Computed values

HSE06 run on MgCoSb (F-43m) finished: average DOS within approximately ±0.4 eV of the Fermi level = 0.585 states/eV per atom
r2SCAN run on Al3P2As (I-4m2), +2% biaxial strain in the (001) plane finished: unit-cell parameter a = 3.996 Å, length of lattice vector c = 16.28 Å, ρ_calc = 2.783 g/cm^3, average nearest-neighbour interatomic distance = 2.406 Å, min. As–1NN distance = 2.452 Å, maximum first-shell bond length around arsenic = 2.452 Å
HSE06 run on BaGa3Al (I4mm) finished: average DOS within approximately ±0.2 eV of the Fermi level = 0.234 states/eV per atom
HSE06 run on K2Ca2BiAs (P4mm), -0.75% biaxial strain in the (001) plane finished: calculated minimum vertical band gap = 1.683 eV
PBEsol run on MgZr2C (R3m) finished: average DOS within approximately ±0.2 eV of the Fermi level = 0.690 states/eV per atom, mean Fermi speed = 2.934 10⁵ m/s, shear modulus (VRH average) = 24.65 GPa, polycrystalline Young's modulus (Hill) = 67.84 GPa, elastic constant C11 = 200.7 GPa, elastic constant C12 = 73.92 GPa
PBEsol run on InGa3NSb3 (Cm) finished: calculated energy gap = 0.0 eV
rVV10 run on SnTi2S6 (C2/m) finished: B_0 = 38 GPa
HSE06 run on Ni4InGe3 (Im-3m) finished: formation energy from the elements = -0.1 eV/atom
LDA run on CuScTe2 (R3m) (remark: doubtful: the gap is so narrow that the bands may be inverted) finished: electron effective mass = 1.82 m0
HISS run on CaCuCN (P4/nmm) finished: calculated energy gap = 0.0 eV
LDA run on Mg2CdSn2Te5 (R3m) finished: volume = 36 Å³ per atom
HSE06+D3(BJ) run on Ga2SeS (R3m), +2% biaxial strain in the (0001) plane, other dimensions held finished: calculated minimum vertical band gap = 1.835 eV
LDA run on fluorite-type SrCl2 (Fm-3m) finished: formation energy from the elements = -2.9 eV/atom; vs measured: formation enthalpy -828.4 kJ/mol, or -2.862 eV/atom (298 K)
r2SCANh run on Hg3Pb2Se5 (R3m) finished: calculated minimum vertical band gap = 0.645 eV
TASK run on SrFe2S4 (I4/m) finished: calculated energy gap = 1.8 eV
vdW-DF-cx run on Hf2Mo (C2/m) finished: average DOS within approximately ±0.2 eV of the Fermi level = 1.416 states/eV per atom, mean Fermi speed = 3.264 10⁵ m/s